First-principles data

lone copper atom adsorbed on the (331) plane of its own fcc crystal (Cu), larger supercell (180 sites), unreconstructed surface
functional: RPBE
remark: the same calculation in r2SCAN missed its lab check
E_m∥, migration barrier in the [-110] direction: 0.30 eV
migration energy E_m for motion across [-110]: 0.70 eV

O dangling bond (backed by one Si) near the interface of SiO2 on Si0.75Ge0.25(001) strained to Si, 5.3 Å into the amorphous SiO2 from interface 1, total charge 0, reaction: O-H + H′2 → O-H′ + HH′
functional: DFT (r2SCAN)
remark: one path at one site in one model; the reactants have a lower arrangement; the same calculation in HSE06 missed its lab check
ΔE‡ (forward): 2.74 eV

gas-phase dissociative ionization e⁻ + Ru(allyl)2(CO)2 → Ru(allyl)2(CO) + CO⁺ + 2 e⁻
functional: B2GP-PLYP-D3(BJ)//ωB97X-D3(BJ)
remark: not checked against measurements
minimum energy thermochemically required for the reaction at 0 K: 15.76 eV

antiparallel bilayer of CdI2-type ZnCl2 on H-MoTe2 in AbA CbA stacking, sites labeled bottom to top, uppercase for anions and lowercase for cations, strained to the same lattice parameter
functional: rev-vdW-DF2 with spin-orbit coupling
remark: not checked against measurements
E_VBM(K) − E_vac (top side): -4.836 eV
VBM weight on layer 1 from the bottom: 100 %
VBM weight on layer 2 from the bottom: 0.00 %
energy of the conduction band bottom at K with the top-side vacuum level set to zero: -3.852 eV
layer-projected weight of the conduction band minimum (CBM) on layer 1 from the bottom: 100 %
layer-projected weight of the conduction band minimum (CBM) on layer 2 from the bottom: 0.00 %

monoclinic HfO2, interstitial Ru, M_tot = 1 μ_B at q = +1, M_tot = 0 μ_B at q = 0
functional: hybrid DFT (HSE06)
remark: such values missed their lab check
Franck–Condon shift d_FC in charge state +1, from the geometry of charge state 0: 0.91 eV
Huang–Rhys factor S for relaxation in charge state +1 from the geometry of charge state 0: 27
energy of the effective phonon mode at charge +1, 1D configuration coordinate for the +1/0 transition: 27 meV
Franck–Condon shift d_FC in charge state 0, from the geometry of charge state +1: 0.92 eV
Huang–Rhys factor S for relaxation in charge state 0 from the geometry of charge state +1: 27
energy of the effective phonon mode at charge 0, 1D configuration coordinate for the +1/0 transition: 27 meV

GaN (0001) face with adsorbed chlorine (Cl/top-layer Ga atomic ratio = 0.75), surface Cl atom (bonded to 2 Ga; 0.3 Å below the surface's top heavy atom; one of 3 alike)
functional: HSE06 ΔSCF on r2SCAN+rVV10 geometries
remark: its lab check passed, but had no case like this; the slab has an unscreened polarization field
E_B(Cl 2p3/2) (E_vac = 0, calibrated to one experimental line): 204.96 eV

Ga1 In1 O4 Zn1 [P2/m], F atom occupying an O lattice site, ordered Ga/Zn rows, defect charge +1, site: O, first shell: 1 × Zn at 1.98 Å, 3 × In at 2.15–2.17 Å
functional: DFT (r2SCAN)
Bader partial charge q on one zinc atom lying 2.2 Å from the defect center: 1.34 e
⟨q_Bader⟩ over 3 In atoms at 2.3 Å from the defect centre: 1.95 e
⟨q_Bader⟩ over 3 O atoms at 2.8 Å from the defect centre: -1.28 e
Bader partial charge q on one oxygen atom lying 2.9 Å from the defect center: -1.30 e
⟨q_Bader⟩ over 2 O atoms at 3.0 Å from the defect centre: -1.30 e
⟨q_Bader⟩ over 5 O atoms at 3.3 Å from the defect centre: -1.29 e

Langmuir–Hinshelwood step ZnCl(a) + H(a) → Zn(a) + HCl(a) on the (0001) face of Ru
functional: optB88-vdW//rev-vdW-DF2
remark: this method puts whole depositions too far uphill
ΔE_rxn (species adsorbed separately): 1.37 eV